Computed values

With ωB97X-D3(BJ), we obtain for gaseous Hf(NHtBu)(OMe)3 (name: (tert-butylamido)trimethoxohafnium) a widest angle at hafnium between two Hf–O bonds of 111 °.